* BaSr2Ga2Al3 (P63/mmc), Tl substituting for Ga, 1 in 8: HSE03 density of states within about 0.4 eV of the Fermi energy 0.349 states/eV per atom
* orthorhombic Ta6W5Al (Immm, orthorhombic), (001) face, 6.8-Å-thick slab: HSE06 density of states within about 0.2 eV of the Fermi energy 0.607 states/eV per atom
* rhombohedral Ti4MoC5 (R-3m, rhombohedral), boron substitutional on carbon (site 1 of 3), sublattice concentration 1/20: HSE06 energy of substitution 1.26 eV
* hexagonal ordered Sn0.5Si0.5O2 (P6_3, hexagonal): r²SCAN-L cell volume per atom 18.9 Å³/atom
* hexagonal Pt2Pd7 (P-62m, hexagonal): HSE06 density of states within about 0.4 eV of the Fermi energy 1.256 states/eV per atom
* tetragonal ordered Hf0.2Zr0.8N (I4/mmm, tetragonal): BLYP E_form -1.92 eV per atom
* CuC3NH4I (P-1), sheet, 2 layers: HISS calculated direct band gap 2.801 eV
* monoclinic TaHf2S4Te2 (Cm, monoclinic): HSE06+D3(BJ) E_form -1.21 eV per atom
* orthorhombic SrPd2Sb (Pnma, orthorhombic), (100) face, 7.8-Å-thick slab: r²SCAN mean nearest-neighbour (NN) spacing 2.757 Å, vertical distance between the film's topmost and bottommost nuclei 6.218 Å, shortest interatomic contact 2.639 Å
* hexagonal TaIrCo (P6_3/mmc, hexagonal), (10-10) face, 3.7-Å-thick slab: r²SCAN mean nearest-neighbour (NN) spacing 2.315 Å, vertical distance between the film's topmost and bottommost nuclei 2.341 Å, shortest interatomic contact 2.140 Å
* tetragonal Nb6PtGa (I4/mmm, tetragonal), (100) face, 7.1-Å-thick slab: HSE06 calculated band-gap energy 0.00 eV
* cubic ZrPdCuIn (F-43m, cubic): r²SCAN density of states within about 0.4 eV of the Fermi energy 0.403 states/eV per atom
* trigonal Sr2NiCu3Si2 (P3m1, trigonal), neutral silicon-on-copper antisite (site 2 of 3), 32 atoms per supercell: GGA-PBEsol density of states within about 0.4 eV of the Fermi energy 0.425 states/eV per atom
* monoclinic PdAu3Al (C2/m, monoclinic): HSE06 calculated band-gap energy 0.00 eV
* triclinic AlInGa6Te4Se4 (P1, triclinic): MACE-MPA-0+D3(BJ) (machine-learned potential) bulk modulus B 29 GPa
* tetragonal TiFePt2 (I4/mmm, tetragonal): LDA calculated band-gap energy 0.00 eV
* hexagonal YbNi4B (P6/mmm, hexagonal), palladium substitutional on nickel (6-fold site), sublattice concentration 1/24: GGA-PBEsol spin polarization around the Fermi energy -2.90 %
* tetragonal Ti5TaIn4 (P4/mmm, tetragonal): r²SCAN cell volume per atom 18.8 Å³/atom
* orthorhombic Ce2Si7 (Cmmm, orthorhombic): HSE06 calculated band-gap energy 0.00 eV
* monoclinic trivanadium tetrasulfide (V3S4) (C2/m, monoclinic), (010) face, 7.9-Å-thick slab: r²SCAN (remark: not the ground state; doubtful) E_surf 0.71 J/m2
* orthorhombic In3Ga3Al2P8 (P222, orthorhombic): HSE06 calculated largest Eg near the Fermi energy 2.121 eV, calculated HOMO-LUMO gap 2.121 eV
* trigonal Pd2Ge (P31m, trigonal), copper substitutional on palladium (11-fold site), sublattice concentration 1/18: GGA-PBEsol density of states within about 0.4 eV of the Fermi energy 0.215 states/eV per atom
* tetragonal Rh4Al (I4/m, tetragonal), (110) face, 4.2-Å-thick slab: HSE06 calculated band-gap energy 0.00 eV
* Cu5Ge (C2/m), (100) surface, 11.4 Å film: SG4 (remark: doubtful: it includes the strain energy of another functional's geometry) E_surf 1.68 J/m2